First-principles data

magnesium gallium oxide (Mg2Ga2O5) [C2, no. 5] by r2SCAN meta-GGA → cell volume per atom 9.9 Å³ per atom
intermetallic NiPd2Zn [P4/mmm, no. 123] by r2SCAN meta-GGA → cell volume per atom 13.4 Å³ per atom